First-principles data

Co2NiCu3Sn6 (space group R-3, no. 148) by r2SCAN+rVV10 -> volume 17.4 Å³ per atom